Simulation summary

amorphous 83.9ZnO-7.5In2O3-8.6SnO2 (mol%) | r2SCAN+rVV10 (remark: a learned potential made the glass; this method failed its lab check; its conductivities tend to be low) | thermal conductivity (Allen-Feldman, 100 K): 0.473 W/(m K) | thermal conductivity (Allen-Feldman, 150 K): 0.600 W/(m K) | thermal conductivity (Allen-Feldman, 200 K): 0.684 W/(m K) | thermal conductivity (Allen-Feldman, 250 K): 0.741 W/(m K) | thermal conductivity (Allen-Feldman, 400 K): 0.825 W/(m K) | thermal conductivity (Allen-Feldman, 500 K): 0.850 W/(m K)
amorphous HfO1.195N0.537 | r2SCAN+rVV10 (remark: a learned potential made the glass; this method failed its lab check; its conductivities tend to be low) | thermal conductivity (Allen-Feldman, 100 K): 0.416 W/(m K) | thermal conductivity (Allen-Feldman, 150 K): 0.564 W/(m K) | thermal conductivity (Allen-Feldman, 200 K): 0.680 W/(m K) | thermal conductivity (Allen-Feldman, 250 K): 0.767 W/(m K) | thermal conductivity (Allen-Feldman, 400 K): 0.909 W/(m K) | thermal conductivity (Allen-Feldman, 500 K): 0.954 W/(m K)
amorphous C52Si34H14 at 2.204 g/cm³ | r2SCAN+rVV10 (remark: a learned potential made the glass; this method failed its lab check; its conductivities tend to be low) | thermal conductivity (Allen-Feldman, 600 K): 1.07 W/(m K)
amorphous 33.3Ga2O3-66.7HfO2 (mol%) | r2SCAN+rVV10 (remark: a learned potential made the glass; this method failed its lab check; its conductivities tend to be low) | thermal conductivity (Allen-Feldman, 100 K): 0.407 W/(m K) | thermal conductivity (Allen-Feldman, 150 K): 0.555 W/(m K) | thermal conductivity (Allen-Feldman, 200 K): 0.664 W/(m K) | thermal conductivity (Allen-Feldman, 250 K): 0.744 W/(m K) | thermal conductivity (Allen-Feldman, 400 K): 0.874 W/(m K) | thermal conductivity (Allen-Feldman, 500 K): 0.915 W/(m K)
amorphous 83.5In2O3-16.5MgO (mol%) | r2SCAN+rVV10 (remark: a learned potential made the glass; this method failed its lab check; its conductivities tend to be low) | thermal conductivity (Allen-Feldman, 100 K): 0.449 W/(m K) | thermal conductivity (Allen-Feldman, 150 K): 0.592 W/(m K) | thermal conductivity (Allen-Feldman, 200 K): 0.692 W/(m K) | thermal conductivity (Allen-Feldman, 250 K): 0.759 W/(m K) | thermal conductivity (Allen-Feldman, 400 K): 0.860 W/(m K) | thermal conductivity (Allen-Feldman, 500 K): 0.889 W/(m K)
amorphous Ta93Ti7 oxide | r2SCAN+rVV10 (remark: a learned potential made the glass; this method failed its lab check; its conductivities tend to be low) | thermal conductivity (Allen-Feldman, 600 K): 0.796 W/(m K)
amorphous As50Te42Se8 | r2SCAN+rVV10 (remark: a learned potential made the glass; this method failed its lab check; its conductivities tend to be low) | thermal conductivity (Allen-Feldman, 600 K): 0.136 W/(m K)
amorphous 61.3Ta2O5-31.9HfO2-6.7Nb2O5 (mol%) | r2SCAN+rVV10 (remark: a learned potential made the glass; this method failed its lab check; its conductivities tend to be low) | thermal conductivity (Allen-Feldman, 100 K): 0.356 W/(m K) | thermal conductivity (Allen-Feldman, 150 K): 0.479 W/(m K) | thermal conductivity (Allen-Feldman, 200 K): 0.569 W/(m K) | thermal conductivity (Allen-Feldman, 250 K): 0.636 W/(m K) | thermal conductivity (Allen-Feldman, 400 K): 0.752 W/(m K) | thermal conductivity (Allen-Feldman, 500 K): 0.790 W/(m K)
amorphous Sb34Se37S29 | r2SCAN+rVV10 (remark: a learned potential made the glass; this method failed its lab check; its conductivities tend to be low) | thermal conductivity (Allen-Feldman, 100 K): 0.153 W/(m K) | thermal conductivity (Allen-Feldman, 150 K): 0.163 W/(m K) | thermal conductivity (Allen-Feldman, 200 K): 0.168 W/(m K) | thermal conductivity (Allen-Feldman, 250 K): 0.170 W/(m K) | thermal conductivity (Allen-Feldman, 400 K): 0.173 W/(m K) | thermal conductivity (Allen-Feldman, 500 K): 0.173 W/(m K)
amorphous Al89Si11 oxynitride with 50% N | r2SCAN+rVV10 (remark: a learned potential made the glass; this method failed its lab check; its conductivities tend to be low) | thermal conductivity (Allen-Feldman, 600 K): 1.88 W/(m K)
amorphous Si55C12N28H5 (density 2.424 g/cm³) | r2SCAN+rVV10 (remark: a learned potential made the glass; this method failed its lab check; its conductivities tend to be low) | thermal conductivity (Allen-Feldman, 100 K): 0.401 W/(m K) | thermal conductivity (Allen-Feldman, 150 K): 0.596 W/(m K) | thermal conductivity (Allen-Feldman, 200 K): 0.728 W/(m K) | thermal conductivity (Allen-Feldman, 250 K): 0.818 W/(m K) | thermal conductivity (Allen-Feldman, 400 K): 0.960 W/(m K) | thermal conductivity (Allen-Feldman, 500 K): 1.00 W/(m K)
amorphous 58.7Ta2O5-41.3TeO2 (mol%) | r2SCAN+rVV10 (remark: a learned potential made the glass; this method failed its lab check; its conductivities tend to be low) | thermal conductivity (Allen-Feldman, 600 K): 0.701 W/(m K)
amorphous 37.9La2O3-62.1SiO2 (mol%) | r2SCAN+rVV10 (remark: a learned potential made the glass; this method failed its lab check; its conductivities tend to be low) | thermal conductivity (Allen-Feldman, 600 K): 0.707 W/(m K)
amorphous Ge32Se35Te33 | r2SCAN+rVV10 (remark: a learned potential made the glass; this method failed its lab check; its conductivities tend to be low) | thermal conductivity (Allen-Feldman, 600 K): 0.134 W/(m K)
amorphous Ge42Sb23Se35 | r2SCAN+rVV10 (remark: a learned potential made the glass; this method failed its lab check; its conductivities tend to be low) | thermal conductivity (Allen-Feldman, 600 K): 0.187 W/(m K)
amorphous 71GeO2-29Ta2O5 (mol%) | r2SCAN+rVV10 (remark: a learned potential made the glass; this method failed its lab check; its conductivities tend to be low) | thermal conductivity (Allen-Feldman, 600 K): 0.723 W/(m K)
amorphous 80.2In2O3-19.8HfO2 (mol%) | r2SCAN+rVV10 (remark: a learned potential made the glass; this method failed its lab check; its conductivities tend to be low) | thermal conductivity (Allen-Feldman, 100 K): 0.440 W/(m K) | thermal conductivity (Allen-Feldman, 150 K): 0.581 W/(m K) | thermal conductivity (Allen-Feldman, 200 K): 0.679 W/(m K) | thermal conductivity (Allen-Feldman, 250 K): 0.746 W/(m K) | thermal conductivity (Allen-Feldman, 400 K): 0.846 W/(m K) | thermal conductivity (Allen-Feldman, 500 K): 0.876 W/(m K)
amorphous Si45C16N39 (density 2.666 g/cm³) | r2SCAN+rVV10 (remark: a learned potential made the glass; this method failed its lab check; its conductivities tend to be low) | thermal conductivity (Allen-Feldman, 600 K): 1.57 W/(m K)
amorphous Hf0.65Al0.2Si0.15O0.76N0.76 | r2SCAN+rVV10 (remark: a learned potential made the glass; this method failed its lab check; its conductivities tend to be low) | thermal conductivity (Allen-Feldman, 600 K): 0.933 W/(m K)
amorphous Sb42Se35Te23 | r2SCAN+rVV10 (remark: a learned potential made the glass; this method failed its lab check; its conductivities tend to be low) | thermal conductivity (Allen-Feldman, 100 K): 0.156 W/(m K) | thermal conductivity (Allen-Feldman, 150 K): 0.165 W/(m K) | thermal conductivity (Allen-Feldman, 200 K): 0.168 W/(m K) | thermal conductivity (Allen-Feldman, 250 K): 0.170 W/(m K) | thermal conductivity (Allen-Feldman, 400 K): 0.172 W/(m K) | thermal conductivity (Allen-Feldman, 500 K): 0.172 W/(m K)
amorphous B59N14H27 (density 2.428 g/cm³) | r2SCAN+rVV10 (remark: a learned potential made the glass; the glass is under strong stress; the alloy has partly unmixed; this method failed its lab check; its conductivities tend to be low) | thermal conductivity (Allen-Feldman, 100 K): 0.439 W/(m K) | thermal conductivity (Allen-Feldman, 150 K): 0.767 W/(m K) | thermal conductivity (Allen-Feldman, 200 K): 1.06 W/(m K) | thermal conductivity (Allen-Feldman, 250 K): 1.30 W/(m K) | thermal conductivity (Allen-Feldman, 400 K): 1.78 W/(m K) | thermal conductivity (Allen-Feldman, 500 K): 1.95 W/(m K)
amorphous 61La2O3-39Al2O3 (mol%) | r2SCAN+rVV10 (remark: a learned potential made the glass; this method failed its lab check; its conductivities tend to be low) | thermal conductivity (Allen-Feldman, 100 K): 0.397 W/(m K) | thermal conductivity (Allen-Feldman, 150 K): 0.539 W/(m K) | thermal conductivity (Allen-Feldman, 200 K): 0.637 W/(m K) | thermal conductivity (Allen-Feldman, 250 K): 0.704 W/(m K) | thermal conductivity (Allen-Feldman, 400 K): 0.805 W/(m K) | thermal conductivity (Allen-Feldman, 500 K): 0.836 W/(m K)
amorphous Si17C77N6 (density 2.705 g/cm³) | r2SCAN+rVV10 (remark: a learned potential made the glass; the alloy has partly unmixed; this method failed its lab check; its conductivities tend to be low) | thermal conductivity (Allen-Feldman, 100 K): 0.442 W/(m K) | thermal conductivity (Allen-Feldman, 150 K): 0.758 W/(m K) | thermal conductivity (Allen-Feldman, 200 K): 1.04 W/(m K) | thermal conductivity (Allen-Feldman, 250 K): 1.26 W/(m K) | thermal conductivity (Allen-Feldman, 400 K): 1.70 W/(m K) | thermal conductivity (Allen-Feldman, 500 K): 1.87 W/(m K)
amorphous Sb5Se72Te23 | r2SCAN+rVV10 (remark: a learned potential made the glass; this method failed its lab check; its conductivities tend to be low) | thermal conductivity (Allen-Feldman, 100 K): 0.130 W/(m K) | thermal conductivity (Allen-Feldman, 150 K): 0.135 W/(m K) | thermal conductivity (Allen-Feldman, 200 K): 0.137 W/(m K) | thermal conductivity (Allen-Feldman, 250 K): 0.138 W/(m K) | thermal conductivity (Allen-Feldman, 400 K): 0.139 W/(m K) | thermal conductivity (Allen-Feldman, 500 K): 0.139 W/(m K)
amorphous Si0.66Al0.34O0.915N0.61 | r2SCAN+rVV10 (remark: a learned potential made the glass; this method failed its lab check; its conductivities tend to be low) | thermal conductivity (Allen-Feldman, 600 K): 1.46 W/(m K)
amorphous Si0.81Ba0.19O0.301N1.006 | r2SCAN+rVV10 (remark: a learned potential made the glass; this method failed its lab check; its conductivities tend to be low) | thermal conductivity (Allen-Feldman, 100 K): 0.327 W/(m K) | thermal conductivity (Allen-Feldman, 150 K): 0.503 W/(m K) | thermal conductivity (Allen-Feldman, 200 K): 0.637 W/(m K) | thermal conductivity (Allen-Feldman, 250 K): 0.737 W/(m K) | thermal conductivity (Allen-Feldman, 400 K): 0.916 W/(m K) | thermal conductivity (Allen-Feldman, 500 K): 0.979 W/(m K)
amorphous Ge5Se50Te45 | r2SCAN+rVV10 (remark: a learned potential made the glass; this method failed its lab check; its conductivities tend to be low) | thermal conductivity (Allen-Feldman, 600 K): 0.134 W/(m K)
amorphous 96.9HfO2-3.1Nb2O5 (mol%) | r2SCAN+rVV10 (remark: a learned potential made the glass; this method failed its lab check; its conductivities tend to be low) | thermal conductivity (Allen-Feldman, 100 K): 0.422 W/(m K) | thermal conductivity (Allen-Feldman, 150 K): 0.588 W/(m K) | thermal conductivity (Allen-Feldman, 200 K): 0.717 W/(m K) | thermal conductivity (Allen-Feldman, 250 K): 0.811 W/(m K) | thermal conductivity (Allen-Feldman, 400 K): 0.965 W/(m K) | thermal conductivity (Allen-Feldman, 500 K): 1.01 W/(m K)
amorphous Si16Se73Te11 | r2SCAN+rVV10 (remark: a learned potential made the glass; this method failed its lab check; its conductivities tend to be low) | thermal conductivity (Allen-Feldman, 100 K): 0.120 W/(m K) | thermal conductivity (Allen-Feldman, 150 K): 0.125 W/(m K) | thermal conductivity (Allen-Feldman, 200 K): 0.128 W/(m K) | thermal conductivity (Allen-Feldman, 250 K): 0.129 W/(m K) | thermal conductivity (Allen-Feldman, 400 K): 0.131 W/(m K) | thermal conductivity (Allen-Feldman, 500 K): 0.131 W/(m K)
amorphous Sb12Ge11As6Te71 | r2SCAN+rVV10 (remark: a learned potential made the glass; this method failed its lab check; its conductivities tend to be low) | thermal conductivity (Allen-Feldman, 600 K): 0.149 W/(m K)
amorphous B8C86H6 (density 3.199 g/cm³) | r2SCAN+rVV10 (remark: a learned potential made the glass; the glass is under strong stress; this method failed its lab check; its conductivities tend to be low) | thermal conductivity (Allen-Feldman, 600 K): 3.70 W/(m K)
amorphous Ge38Sb29Se33 | r2SCAN+rVV10 (remark: a learned potential made the glass; this method failed its lab check; its conductivities tend to be low) | thermal conductivity (Allen-Feldman, 100 K): 0.164 W/(m K) | thermal conductivity (Allen-Feldman, 150 K): 0.174 W/(m K) | thermal conductivity (Allen-Feldman, 200 K): 0.177 W/(m K) | thermal conductivity (Allen-Feldman, 250 K): 0.179 W/(m K) | thermal conductivity (Allen-Feldman, 400 K): 0.182 W/(m K) | thermal conductivity (Allen-Feldman, 500 K): 0.182 W/(m K)